{"formula": "Cu5 Ni1 Sn2", "sg": "Pmm2", "xc": "PBE", "density of electronic states g(E) within roughly 0.4 eV on either side of the Fermi level [states/eV per atom]": 0.367}